AlRu4Ta2Ti [P4/mmm, #123]; HSEsol; calculated band gap E_g 0.00 eV
gamma-trititanium pentoxide, Rh on the Ti site (site 1 of 2), 1 in 12; r2SCAN; electronic density of states near the Fermi level (within about 0.4 eV) 0.569 states/eV per atom
hcp rubidium, neutral single vacancy, 36-atom cell, from the pure elements; r2SCAN; formation enthalpy 0.34 eV [observed: Rb (Im-3m): vacancy formation energy = 0.27 eV]
Cd3S2Se [Cc], (010) surface, 3.6 Å film; PBEsol; γ_surf 0.30 J/m²